{"formula": "PbAg2GeS4", "sg": "Ama2", "xc": "DFT-HSE06", "magnetic moment [μB per atom]": 0.00}
{"formula": "Li2Sc3Pt3", "sg": "P63/mcm", "xc": "DFT-r2SCAN", "magnetic moment [μB per atom]": 0.00}
{"formula": "sodium indium telluride NaInTe2", "sg": "I-42d", "xc": "r²SCAN+rVV10", "magnetic moment [μB per atom]": 0.00}
{"formula": "cesium strontium chloride Cs2Sr3Cl8", "sg": "C2/m", "xc": "DFT-r2SCAN", "magnetic moment [μB per atom]": 0.00}
{"formula": "Ce2O3", "sg": "P-3m1", "xc": "DFT-r2SCAN", "remark": "the magnetic order is undecided", "magnetic moment [μB per atom]": 0.00}
{"formula": "HgZn2Se2S", "sg": "Cmc21", "xc": "r²SCAN+rVV10", "magnetic moment [μB per atom]": 0.00}
{"formula": "hafnium rhodium silicide HfRhSi", "sg": "Pnma", "xc": "DFT-PBEsol", "magnetic moment [μB per atom]": 0.00}
{"formula": "Mg-Au compound Mg2Au3", "sg": "I4/mmm", "xc": "r²SCAN+rVV10", "magnetic moment [μB per atom]": 0.00}
{"formula": "Fe(SCN)2 (iron(II) thiocyanate)", "sg": "C2/m", "xc": "r²SCAN+rVV10", "magnetic moment [μB per atom]": 0.00}
{"formula": "LuScRh8B8", "sg": "P-4m2", "xc": "DFT-r2SCAN", "magnetic moment [μB per atom]": 0.00}
{"formula": "AuCdCuSiSe2S2", "sg": "P21", "xc": "DFT-r2SCAN", "magnetic moment [μB per atom]": 0.00}
{"formula": "cubic lead titanium oxide", "sg": "Pm-3m", "xc": "vdW-DF-cx", "magnetic moment [μB per atom]": 0.00}
{"formula": "ordered Mg0.5Cd0.5Se", "sg": "P-4m2", "xc": "DFT-r2SCAN", "magnetic moment [μB per atom]": 0.00}
{"formula": "Zr4BN3", "sg": "C2/m", "xc": "DFT-r2SCAN", "magnetic moment [μB per atom]": 0.00}
{"formula": "potassium osmium oxide KOs2O6", "sg": "P-1", "xc": "r²SCAN+rVV10", "magnetic moment [μB per atom]": 0.00}
{"formula": "Mn-Ni-Ga-Al compound Mn3Ni9Ga3Al", "sg": "P4/mmm", "xc": "DFT-r2SCAN", "magnetic moment [μB per atom]": 0.95}
{"formula": "erbium bismuth chloride ErBiCl6", "sg": "C2", "xc": "r²SCAN+rVV10", "remark": "4f moments left out", "magnetic moment [μB per atom]": 0.00}
{"formula": "cubic carnegieite AlNaSiO4", "xc": "r²SCAN+rVV10", "magnetic moment [μB per atom]": 0.00}
{"formula": "FeB-type zirconium monogermanide", "xc": "DFT (LDA)", "magnetic moment [μB per atom]": 0.00}
{"formula": "gadolinium nickel zinc boride GdNi3ZnB", "sg": "P6/mmm", "xc": "DFT-r2SCAN", "magnetic moment [μB per atom]": 1.20}
{"formula": "Nd5AsS4", "sg": "I4/mmm", "xc": "DFT-r2SCAN", "remark": "4f moments left out", "magnetic moment [μB per atom]": 0.00}
{"formula": "MgCu2SiTe4", "sg": "I-42m", "xc": "DFT-r2SCAN", "magnetic moment [μB per atom]": 0.00}
{"formula": "potassium lead telluride K2Pb2Te3", "sg": "Pnma", "xc": "r²SCAN+rVV10", "magnetic moment [μB per atom]": 0.00}
{"formula": "bismuth gold oxide BiAuO2", "sg": "P21/m", "xc": "DFT-r2SCAN", "magnetic moment [μB per atom]": 0.00}